Simulation summary

## pre-reaction complex of the gas-phase insertion TaBr$_5$ + SiCl$_2$ → Ta(SiBrCl$_2$)Br$_4$, calculated as a singlet
ωB97X-D3(BJ) results
ΔS(298 K, 1 bar) relative to separated reactants: -168.6 J/(mol K)
Hirshfeld charge of the first reactant fragment: -0.20 e